First-principles data

PBEsol gives CuO (space group P42/mmc) a density of states within about 0.4 eV of the Fermi energy of 0.568 states/eV per atom.
rev-vdW-DF2 gives Se replacing N (SeN) (next to 4 Hf, 1 Nb and 1 Zr) in HfZr3NbN5 (space group I4mm) (substituted fraction x = 1/25) (remark: doubtful: it includes the strain energy of another functional's geometry) a substitution energy E_sub of 4.89 eV.
LDA+SOC predicts that a (100)-oriented surface of Pu2Ni2Sn (space group P4/mbm) (3.5 Å thick film) (remark: not the ground state) has a density of states within about 0.2 eV of the Fermi energy of 3.138 states/eV per atom, a largest local spin magnetic moment μ_spin of 4.781 Bohr magnetons and a largest absolute orbital contribution to an atom's magnetic moment of 2.909 Bohr magnetons.
LDA gives a (001)-oriented surface of ordered K0.5Li0.5CuCl2 (space group I222) (12.0 Å thick film) a specific surface energy of 0.20 J/m2.
GAM gives Li substituting for Ni in NiCuSn2 (space group Pmma) (1 in 8) a density of states within about 0.4 eV of the Fermi energy of 0.457 states/eV per atom.
HSE06 predicts that a sheet of CrGaSe3 (space group Cmc21) (1 layer) (remark: doubtful: the run may have ended in a false, metastable or unconverged electronic or spin state) has a largest local spin magnetic moment μ_spin of 3.197 Bohr magnetons.
r²SCAN gives Pb6TeSe3Br4 (space group P1) a CBM effective mass of 0.30 m_e.
PBEsol gives the (100) surface of Y2RuF2 (space group I4/mmm) (3.5 Å film) a calculated VBM–CBM gap of 0.00 eV.
HSE06 predicts that a (010)-oriented surface of double perovskite Sr2CeIrO6 (5.8 Å thick film) has an ionization potential of 4.75 eV.
MACE-MPA-0 (machine-learned potential) predicts that Li3Ba3SbBi2 (space group P-62m) has an E_f of -0.80 eV/atom.
MGGAC gives Nb substituting for Mo in Mo3Al2C (space group P4132) (1 in 12) (remark: doubtful: the cells may differ in a second way, such as a distortion that only some of them made, so their differences needn't come from the stated change) a density of states within about 0.4 eV of the Fermi energy of 0.565 states/eV per atom.
PBEsol predicts that the (010) surface of Ga3NP2 (space group Imm2) (21.9 Å film) has an electron affinity χ of 4.92 eV.
r²SCAN gives Br replacing S (Br_S) (site 2 of 3) in pentavanadium octasulfide (space group C2/m) (substituted fraction x = 1/16) a M_tot per cell of 19 Bohr magnetons and a largest local spin magnetic moment μ_spin of 2.000 Bohr magnetons.
r²SCAN predicts that RuPt8 (space group I4/mmm) has a cell parameter a of 8.340 Å, a c lattice constant of 3.906 Å, a crystallographic density Dx of 20.31 g/cc, an average nearest-neighbor distance ⟨dNN⟩ of 2.744 Å and a shortest interatomic distance d_min of 2.734 Å.
EAM (force field) predicts that a (10-10)-oriented surface of ZrNiAuAl (space group P-3m1) (7.4 Å thick film) has a specific surface energy of 1.48 J/m2.
r²SCAN predicts that a (11-20)-oriented surface of ordered Ba0.5Ca0.5F (space group R-3m) (10.9 Å thick film) has a calculated VBM–CBM gap of 0.00 eV.
HSE06 predicts that ordered PbS0.2Se0.8 (space group P-1) has a cell volume per atom of 28.8 A^3/atom.
r²SCAN gives cubic BAs (space group F-43m) a cell parameter a of 4.787 Å, a crystallographic density Dx of 5.192 g/cc, an average nearest-neighbor distance ⟨dNN⟩ of 2.073 Å and a shortest interatomic distance d_min of 2.073 Å. As measured, BAs (F-43m) has a = 4.777 Å (cubic, 298 K) and a density of 5.22 g/cm³.
SevenNet-0 (machine-learned potential) predicts that O replacing N (ON) (site 2 of 2) in Sc5ZrN6 (space group C2/m) (substituted fraction x = 1/18) has a substitution energy E_sub of -2.43 eV.
PBEsol gives Ba replacing Sr (BaSr) in Sr2Zn7Al (space group C222) (substituted fraction x = 1/6) a substitution energy E_sub of 0.24 eV.
HSE06 gives the (100) surface of In2AsSb (space group P4/nmm) (11.3 Å film) a vacuum work function of 4.25 eV.
PBEsol gives TiHf8 (space group P6/mmm) a cell volume per atom of 20.8 A^3/atom.
PBEsol predicts that Cr6GaAs (space group Pm-3) has a density of states within about 0.4 eV of the Fermi energy of 0.754 states/eV per atom.
r²SCAN gives a neutral vacancy on the Sb sublattice (VSb) (site 3 of 3) in In5GaSb6 (space group P1) (36-atom cell, μi = μi(pure element)) (remark: doubtful) a formation enthalpy of 2.66 eV.
PBEsol predicts that As replacing S (AsS) (next to 2 Mn and 1 Ta) in a sheet of TaMn2S6 (substituted fraction x = 1/18) has a density of states within about 0.4 eV of the Fermi energy of 0.410 states/eV per atom, a spin polarisation near the Fermi level of -40.35 %, a M_tot per cell of 13.95 Bohr magnetons and a largest local spin magnetic moment μ_spin of 2.407 Bohr magnetons.
r²SCAN gives a neutral Se-on-Rh antisite (SeRh) in LaRh6Se8 (space group R-3) (30 atoms/cell) a density of states within about 0.4 eV of the Fermi energy of 0.408 states/eV per atom.
HSE06 gives Sc4P3S (space group Cmmm) a transverse elastic wave velocity in the polycrystal of 4.677 km s⁻¹ and a Debye temperature from elastic constants of 583.6 K.
HSE06 gives P replacing Ge (PGe) in ordered Si0.5Ge0.5 (space group Pnnm) (substituted fraction x = 1/16) (remark: doubtful: it includes the strain energy of another functional's geometry) a substitution energy E_sub of 0.70 eV.
PET-OMat-S (machine-learned potential) gives a (10-10)-oriented surface of ordered ZrNi2In0.5Ga0.5 (space group P-3m1) (7.2 Å thick film) a specific surface energy of 1.98 J/m2.
r2SCAN-L predicts that ordered Mg2.5Zn0.5Ag (space group Pbam) has a density of states within about 0.4 eV of the Fermi energy of 0.295 states/eV per atom.
LDA gives a (001)-oriented surface of Zr5Te4 (space group I4/m) (3.8 Å thick film) an ionization potential of 3.74 eV.
HSE06 predicts that Mo replacing Ge (MoGe) (site 2 of 3) in triclinic CaGe2O5 (substituted fraction x = 1/12) has a substitution energy E_sub of -0.45 eV.